[hybrid DFT (HSE06)] Li₃LaO₃ in P6₃/mmc: magnetic moment = 0.00 μB per atom
[r²SCAN+rVV10] Rb₂Zn₂TeS₄ in C2/m: magnetic moment = 0.00 μB per atom
[DFT (r2SCAN)] ZrBeZn in P6₃mc: magnetic moment = 0.00 μB per atom
[DFT (r2SCAN)] LaHgTe in P4/nmm: magnetic moment = 0.00 μB per atom
[DFT-PBE] Mo₂AuGeC in P3m1: magnetic moment = 0.00 μB per atom
[DFT-PBEsol] Ba₃Ge₂C₆H₃ in R3m: magnetic moment = 0.00 μB per atom
[DFT (r2SCAN)] BiAl(BO₃)₂ in R-3c: magnetic moment = 0.00 μB per atom
[DFT-PBEsol] Sr₂InN in Cmcm: magnetic moment = 0.00 μB per atom
[r²SCAN+rVV10] Lu(BrO3)(OH)2 in P1: magnetic moment = 0.00 μB per atom
[r²SCAN+rVV10] Cu₃TeI in P-3m1: magnetic moment = 0.00 μB per atom
[DFT (r2SCAN)] K₂Pd₂In in P4/nmm: magnetic moment = 0.00 μB per atom
[r²SCAN+rVV10] ZrIBr in P21/m: magnetic moment = 0.00 μB per atom
[r²SCAN+rVV10] ZnAl₂SiP₄ in P-42m: magnetic moment = 0.00 μB per atom
[DFT (r2SCAN)] Zr₂ReRh in Fm-3m: magnetic moment = 0.00 μB per atom
[r²SCAN+rVV10] Hf₂Zr₂B₂Cl₃ in P-3m1: magnetic moment = 0.00 μB per atom
[r²SCAN+D4] Cd₂At₂IO₉(IO₃) in P2₁: magnetic moment = 0.00 μB per atom
[DFT (r2SCAN)] TiO2 in Fd-3m: magnetic moment = 0.00 μB per atom
[DFT (r2SCAN)] La2YBi3Te2 in I4/mmm: magnetic moment = 0.00 μB per atom
[DFT-PBEsol] LaTcSi3 in I4mm: magnetic moment = 0.00 μB per atom
[DFT (r2SCAN)] CaZn₄Ga₂Ge₂ in P4/mmm: magnetic moment = 0.00 μB per atom
[DFT (r2SCAN)] Nb₄NiP in P4/mcc: magnetic moment = 0.00 μB per atom
[r²SCAN+rVV10] LaAu4 in I4/mmm: magnetic moment = 0.00 μB per atom
[DFT (r2SCAN)] HgTa₂S₄ in R-3m (remark: the magnetic order is undecided): magnetic moment = 0.14 μB per atom
[DFT (r2SCAN)] ThSi2-type YSi2 in I41/amd: magnetic moment = 0.00 μB per atom
[r²SCAN+rVV10] hafnium diarsenide (HfAs₂) in Pnma: magnetic moment = 0.00 μB per atom
[r²SCAN+rVV10] thallium(I) pertechnetate (TlTcO₄) in I4₁/a: magnetic moment = 0.00 μB per atom
[DFT-PBE] RhHg₂ in P4/mmm: magnetic moment = 0.00 μB per atom
[optB86b-vdW] Ge₂As₂Se₃S₂ in P-3m1: magnetic moment = 0.00 μB per atom
[DFT (r2SCAN)] HfAu₄ in C2/c: magnetic moment = 0.00 μB per atom
[DFT-PBEsol] ScZr₃Ni₂ in Fmm2: magnetic moment = 0.00 μB per atom
[HSE06+D3] thallium antimony ditelluride (TlSbTe₂) in R-3m: magnetic moment = 0.00 μB per atom
[DFT (r2SCAN)] SrBi in Fm-3m (remark: the magnetic order is undecided): magnetic moment = 0.25 μB per atom